- clean Au(111) single-crystal surface, ordered monolayer of the phosphonic acid C6H7O3P (R-PO(OH)2 → RPO3H* + ½ H2, R = phenyl), packing density 4.58 molecules/nm², 2 per supercell: r²SCAN+rVV10 on rev-vdW-DF2 geometries (remark: this kind of calculation missed its lab check; such changes were mostly too negative; without the herringbone reconstruction) change in work function on coating -1.13 eV
- (001) face of bare monoclinic WO3, ordered monolayer of the carboxylic acid C12H24O2 (R-COOH → RCOO* + H*, R = undecyl, H* on a surface anion), packing density 3.69 molecules/nm², 2 per supercell: rev-vdW-DF2 (remark: this kind of calculation missed its lab check; such changes were mostly too negative; protons moved, so the layer isn't quite the equation's product) change in work function on coating (the step in the vacuum level, with no band bending) -1.97 eV
- H-terminated Si(111) (one H per surface Si atom), ordered monolayer of the alkene C14H28 (Si-H* + R-CH=CH2 → Si-CH2CH2R*, R = dodecyl), packing density 3.91 molecules/nm², 2 per supercell: rev-vdW-DF2 (remark: this kind of calculation missed its lab check; such changes were mostly too negative) change in work function on coating (the step in the vacuum level, with no band bending) -0.75 eV
- bare α-Al2O3(0001) slab, ordered monolayer of the carboxylic acid C11H5F17O2 (R-COOH → RCOO* + H*, R = 1H,1H,2H,2H-perfluorodecyl, H* on a surface anion), packing density 2.04 molecules/nm², 2 per supercell: rev-vdW-DF2 (remark: this kind of calculation missed its lab check; such changes were mostly too negative; a surface atom has sunk, which raises the work function, and another form may be as low) change in work function on coating (the step in the vacuum level, with no band bending) 0.27 eV
- clean W(110) single-crystal surface, ordered monolayer of the thiol C7H8S (R-SH → RS* + ½ H2, R = benzyl), packing density 4.04 molecules/nm², 2 per supercell: rev-vdW-DF2 (remark: this kind of calculation missed its lab check; such changes were mostly too negative) change in work function on coating -1.57 eV
- clean Mo(110) single-crystal surface, ordered monolayer of the carboxylic acid C19H38O2 (R-COOH → RCOO* + ½ H2, R = octadecyl), packing density 4.09 molecules/nm², 2 per supercell: rev-vdW-DF2 (remark: this kind of calculation missed its lab check; such changes were mostly too negative; a carboxylate has bent over, and binds through its carbon too) change in work function on coating -0.89 eV
- clean Cu(100) single-crystal surface, ordered monolayer of the carboxylic acid C7H6O2 (R-COOH → RCOO* + ½ H2, R = phenyl), packing density 3.94 molecules/nm², 2 per supercell: optB88-vdW on rev-vdW-DF2 geometries (remark: this kind of calculation missed its lab check; such changes were mostly too negative; noisy by about 0.05 eV) change in work function on coating -1.07 eV
- clean Cu2O(111) surface, ordered monolayer of the phosphonic acid C11H23O3P (R-PO(OH)2 → RPO3H* + H*, R = undec-10-enyl, H* on a surface anion), packing density 4.84 molecules/nm², 3 per supercell: rev-vdW-DF2 (remark: this kind of calculation missed its lab check; such changes were mostly too negative; a non-stoichiometric surface may be more stable; not every molecule is bonded to the surface; protons moved, so the layer isn't quite the equation's product; includes a rearrangement of the surface) change in work function on coating (the step in the vacuum level, with no band bending) -0.80 eV
- clean Ru(0001) single-crystal surface, ordered monolayer of the phosphonic acid C4H11O3P (R-PO(OH)2 → RPO3* + H2, R = butyl), packing density 4.54 molecules/nm², 2 per supercell: rev-vdW-DF2 (remark: this kind of calculation missed its lab check; such changes were mostly too negative) change in work function on coating -1.24 eV
- bare monoclinic ZrO2(-111), ordered monolayer of the thiol C6H6S (R-SH → RS* + H*, R = phenyl, H* on a surface anion), 2.25 molecules per nm², 1 per cell: r²SCAN+rVV10 on rev-vdW-DF2 geometries (remark: this kind of calculation missed its lab check; such changes were mostly too negative) change in work function on coating (the step in the vacuum level, with no band bending) -0.47 eV
- clean GaN(10-10) surface, ordered monolayer of the thiol C18H38S (R-SH → RS* + H*, R = octadecyl, H* on a surface anion), packing density 4.06 molecules/nm², 2 per supercell: r²SCAN+rVV10 on rev-vdW-DF2 geometries (remark: this kind of calculation missed its lab check; such changes were mostly too negative) change in work function on coating (the step in the vacuum level, with no band bending) -0.81 eV
- (-111) face of bare monoclinic HfO2, ordered monolayer of the thiol C10H5F17S (R-SH → RS* + H*, R = 1H,1H,2H,2H-perfluorodecyl, H* on a surface anion), packing density 3.44 molecules/nm², 3 per supercell: rev-vdW-DF2 (remark: this kind of calculation missed its lab check; such changes were mostly too negative; protons moved, so the layer isn't quite the equation's product) change in work function on coating (the step in the vacuum level, with no band bending) 0.06 eV
- clean TiN(100) surface, ordered monolayer of the thiol C8H18S (R-SH → RS* + ½ H2, R = octyl), packing density 3.74 molecules/nm², 1 per supercell: optB88-vdW on rev-vdW-DF2 geometries (remark: this kind of calculation missed its lab check; such changes were mostly too negative; noisy by about 0.05 eV) change in work function on coating 1.38 eV
- pristine anatase TiO2(101), ordered monolayer of the thiol C12H23F3S (R-SH → RS* + H*, R = 12,12,12-trifluorododecyl, H* on a surface anion), packing density 2.58 molecules/nm², 1 per supercell: rev-vdW-DF2 (remark: this kind of calculation missed its lab check; such changes were mostly too negative; protons moved, so the layer isn't quite the equation's product) change in work function on coating (the step in the vacuum level, with no band bending) -0.65 eV
- α-quartz SiO2(0001) with 9.7 geminal silanols per nm², ordered monolayer of the aminosilane C22H49NSi (O-H* + R-SiMe2(NMe2) → O-SiMe2R* + HNMe2, R = octadecyl), 2.44 molecules per nm², 2 per cell: rev-vdW-DF2 (remark: this kind of calculation missed its lab check; such changes were mostly too negative) change in work function on coating (the step in the vacuum level, with no band bending) -0.97 eV
- β-Si3N4(0001) with 6.0 OH and 6.0 NH per nm², ordered monolayer of the silanetriol C12H12O3Si (O-H* + R-Si(OH)3 → O-Si(OH)2R* + H2O, R = biphenyl-4-yl), 2 molecules per nm², 1 per cell: r²SCAN+rVV10 on rev-vdW-DF2 geometries (remark: this kind of calculation missed its lab check; such changes were mostly too negative; the silanes aren't cross-linked) change in work function on coating (the step in the vacuum level, with no band bending) -1.54 eV
- bare Ta(110), ordered monolayer of the phosphonic acid C12H27O3P (R-PO(OH)2 → RPO3H* + ½ H2, R = dodecyl), 5.21 molecules per nm², 2 per cell: r²SCAN+rVV10 on rev-vdW-DF2 geometries (remark: this kind of calculation missed its lab check; such changes were mostly too negative) change in work function on coating -2.94 eV
- clean Ag(111) single-crystal surface, ordered monolayer of the thiol C12H10S (R-SH → RS* + ½ H2, R = biphenyl-4-yl), packing density 3.97 molecules/nm², 2 per supercell: rev-vdW-DF2 (remark: this kind of calculation missed its lab check; without the metal adatoms that real thiolates bind; such changes were mostly too negative) change in work function on coating -0.64 eV
- clean Co(0001) single-crystal surface, ordered monolayer of the alcohol C4H10O (R-OH → RO* + ½ H2, R = butyl), packing density 3.81 molecules/nm², 1 per supercell: rev-vdW-DF2 (remark: this kind of calculation missed its lab check; such changes were mostly too negative) change in work function on coating -1.86 eV